Calculated properties

When HfCl4 adsorbed on a full inhibitor layer of acetylacetone (enol) (bound by Hacac + OH* → C5H7O2* + H2O; 2.8 per nm²) on wz-CoO(0001) with 5.7 bridging OH nm⁻², as a model of the native oxide on cobalt (1.40 nm² supercell, gas pressure 10 Pa) is calculated with transition-state theory on HSE06-D3(BJ)//r2SCAN+rVV10 (remark: not checked against measurements; with estimated vibrations), the log10(θ) at adsorption-desorption equilibrium for the intact molecule, 250 °C, reactions ignored is 0.0.

We ran RPBE//r2SCAN+rVV10 on the reaction CH3* + H* → CH4(g) (recombinative desorption) at the two atoms of one dimer (Si-CH3 and Ge-H) on Si(001)-(2×1) with all other surface sites capped by H (surface supercell of 2.36 nm²) (remark: r2SCAN+rVV10 missed its lab check on barriers; a higher saddle may lie on the way; other bonds change too; the surface rearranged as it relaxed) and found that its activation energy E_a is 2.39 eV and its ΔE‡_rev (adsorbed products) is 1.29 eV.

We ran HSE06 on r2SCAN geometries on a Ga atom (bonded to 4 O at 1.82 to 1.89 Å) in amorphous InGaZnO_x (In/Ga/Zn molar ratio 1/1/2) (quenched, defect-free, sample ID 5) (remark: such values missed their lab check; a learned potential made the glass) and found that its ⁷¹Ga quadrupole coupling constant (C_Q) is 17.6 MHz.

When a C atom (in a molecule with no bond to the surface; bonded to 2 H and 2 C; one of 2 alike) of intact adsorbed (benzene)(1,3-cyclohexadiene)ruthenium on OH-terminated α-cristobalite SiO2(101) bearing 4.9 single Si–OH groups per square nanometer (surface coverage 0.61 nm⁻²) is calculated with PBEsol ΔSCF on r2SCAN+rVV10 geometries (remark: not checked against measurements), the core-level C 1s binding-energy shift (relative to C bonded to 2 H and 2 C in gaseous Ru(C6H6)(chd)) is 0.22 eV.

We ran r2SCAN+rVV10//rev-vdW-DF2 on the reaction Mo(N(CH3)2)4* + H* → Mo(N(CH3)2)3* + HN(CH3)2* on Mo(321) (remark: the same calculation in rev-vdW-DF2 missed its lab check; the barrier may be far too high, as the path may not begin at the reactant's lowest pose; only an estimate, as no saddle converged; further bonds break past the saddle) and found that its E_act vs. separately adsorbed reactants is 0.90 eV.

When the reaction BN* → B* + N* on Al/Ni-terminated NiAl(110) is calculated with rev-vdW-DF2 (remark: this method missed its lab check), the activation energy from the adsorbed reactant is 1.79 eV.

We ran HSE06 hybrid DFT on manganese replacing gallium (Mn_{Ga}) in beta-gallium(III) oxide (C2/m) (charge +1, spin 3/2, on the Ga site with 6 O at a mean 2.00 Å, about Cs symmetry, nucleus: Ga with 4 O at 1.82 to 1.89 Å, 3.31 Å from the atom with the most spin) and found that its ⁶⁹Ga quadrupole coupling constant is 17.3 MHz, its η_Q is 0.33, its spin density integrated over the atom's Voronoi cell is 0.003 electrons, its l = 0 projected spin population in the atom's PAW sphere is 0.001 electrons and its p-projected spin magnetization within the atom's PAW sphere is 0.002 electrons.

When P42/nmc tetragonal HfO2 containing 6.25% silicon on the metal sites (in-plane lattice fixed to the polar phase's (001) plane at -2% biaxial strain, most stable orientation of this phase, one Hf30Si2O64 special quasirandom structure) is calculated with r2SCAN+rVV10 (remark: this method missed its lab check; the tetragonal cell is distorted, and is tetragonal only on average), the energy relative to the polar orthorhombic Pca2_1 film is -27.4 meV per formula unit.

We ran ωB97M-V/SMD//B3LYP-D4 with no outer waters and a literature proton hydration energy on the aqueous equilibrium [Cu(C2H3O2)(H2O)] ⇌ [Cu(C2H3O2)(OH)]⁻ + H⁺ (ligand, in any protonation state: acetate) (remark: this method missed its lab check; the method's mean absolute error on like measurements is 4.1 log units) and found that its pKa value at 25 °C is 7.8 and its Δ_rG° at 25 °C is 44.4 kJ/mol.

We ran RPBE//r2SCAN+rVV10 on Si(111) with top-site H termination (one H per top Si atom) and 2.6 Cl per nm² substituted for H (cell area 1.15 nm²) (remark: r2SCAN+rVV10 missed its lab check on level shifts) and found that its change in the vacuum level from the unmodified surface, with potentials aligned deep in the slab is 0.54 eV.

When the reaction H* + H* → H2(g) (recombinative desorption) at two bonded surface atoms (Ga-H and N-H) on otherwise clean GaN(10-10), strained by −3.0% in its plane (1.24 nm² cell) is calculated with ωB97M-V//r2SCAN+rVV10 (remark: not checked against measurements), the energy of reaction to the separated products is 2.12 eV, the energy change of reaction up to the adsorbed products is 1.92 eV and the energy needed to release the adsorbed product into the gas phase is 0.20 eV.

We ran ωB97M(2)//PBE0-D3(BJ) on the gas-phase reaction SeH(tBu) → Se + isobutane (remark: not checked against measurements) and found that its 298 K reaction enthalpy is 167.8 kJ/mol.

We ran PBEsol ΔSCF on r2SCAN+rVV10 geometries on a Br atom (bonded to In; one of 3 alike) of gaseous indium tribromide (InBr3) (isolated gas-phase molecule) (remark: its lab check passed, but lacked some of these elements) and found that its Br 3d5/2 ionization potential (IP, relative to vacuum, aligned to one experimental line) is 76.09 eV and its Br 3d5/2 binding energy shift relative to Br bonded to H in gas-phase HBr is -1.27 eV.

When the reactant-side complex (gas-phase ligand exchange, RhCl(PF3)2 + Si2H6 → RhH(PF3)2 + SiH3SiH2Cl) (multiplicity: singlet) is calculated with ωB97X-D3(BJ), the entropy minus the summed entropies of the isolated reactants, all at 1 bar and 298 K is -165.3 J/(mol K), the length of the shorter additional bond between the reactants (Rh-Si) is 2.53 Å, the MBO(Rh–Si) for the shorter additional inter-reactant bond is 0.41, the length of the longer additional bond between the reactants (Rh-Si) is 3.07 Å, the Mayer bond order of the longer additional Rh-Si bond between the two reactants is 0.13 and the sum of Hirshfeld charges on the atoms of the first reactant is -0.02 e.

When Lu/Nb co-substituted Pca2₁ HfO2 (Lu on 3.12% of cation sites, Nb on 3.12% of cation sites) (zero pressure, single Hf30LuNbO64 SQS realization, uniform (no nucleation or domain walls) switching through the tetragonal phase) is calculated with r2SCAN+rVV10, the V‡ per cation site is 33.24 Å³ and the theoretical band gap E_g (at the transition state) is 3.69 eV.

We ran r2SCAN meta-GGA on V_O + H near the interface of a-Al2O3 on a-InGaZnO4 (at a depth of 2.0 Å in amorphous Al2O3 from interface 2) (remark: one site in one model; one charge is only metastable; the passivant doesn't stay bonded at the defect; a nearby site is lower; a lower state of another sort isn't counted; includes a wider rearrangement of the stack; the same calculation in HSE06 missed its lab check) and found that its (+3/+2) charge transition level above the a-InGaZnO4 VBM is 3.21 eV and its (+3/+1) charge transition level above the a-InGaZnO4 VBM is 2.06 eV.

When Rh(111) under 1.5% of biaxial tension is calculated with r2SCAN+rVV10 (remark: the slab's magnetism may be an artefact), the vacuum work function is 5.15 eV.

We ran rev-vdW-DF2//r2SCAN+rVV10 on the etch step *RuO3 + *F → RuO3F(g) (the Ru is an adatom, and takes F from the terrace) on (0001) surface of ruthenium carrying 1.0 F per nm² on the terrace (cell area 1.01 nm²) (remark: not checked against measurements; other bonds change too; the open-shell product is less sure) and found that its net reaction energy after product desorption is 5.38 eV.

When the aqueous half-reaction [VOCl2(H2O)3] + H⁺ + e⁻ ⇌ [VCl2(OH)(H2O)3] is calculated with r2SCAN-D4/SMD//B3LYP-D4 with 12 explicit outer waters (remark: the method's mean absolute error on like measurements is 0.30 V), the standard reduction potential on the SHE scale is 0.05 V.

When Mo(NtBu)2(NMe2)2 adsorbed on bare Cu2O(111) (molecular adsorption, coverage 0.81 nm⁻²) is calculated with ωB97M-V//r2SCAN+rVV10 (remark: not checked against measurements), the binding energy to the surface (negative if bound) is -3.85 eV.

We ran RPBE//PBE0-D3(BJ) on the gas-phase reaction SiCl3CH3 → SiCl2CH2 + HCl and found that its ΔH_r(T = 298 K) is 302.2 kJ/mol.

We ran harmonic transition-state theory on RPBE//rev-vdW-DF2 on the elementary step CN* → C* + N* on NiSi(111) (Ni/Si-terminated) and found that its log10(k_f/s⁻¹) at 200 °C is -7.4, its log10(k_f/s⁻¹) at 300 °C is -4.2 and its log10(k_f/s⁻¹) at 400 °C is -1.9.

We ran r2SCAN molecular dynamics on the recoil ejection of O from the surface of bare amorphous HfO2 (1.19 nm² slab at 0 K, outermost O with 2 bonds to substrate Hf, launched at 10.46 eV along the outward normal, single run) (remark: a learned potential made the glass) and found that its O kinetic energy perpendicular to the surface at 4.93 fs is 8.71 eV, its O kinetic energy perpendicular to the surface at 10.66 fs is 5.61 eV, its O kinetic energy perpendicular to the surface at 16.67 fs is 3.42 eV, its O kinetic energy perpendicular to the surface at 25.9 fs is 2.14 eV, its O kinetic energy perpendicular to the surface at 36.91 fs is 1.50 eV and its O kinetic energy perpendicular to the surface at 49.61 fs is 1.11 eV.

We ran r2SCAN+rVV10 on Ti(OiPr)4 adsorbed on bare W(110) (molecular adsorption, coverage 0.67 nm⁻²) and found that its net QTAIM charge of the adsorbate is -0.77 e and its ΔΦ_ads is -1.38 eV.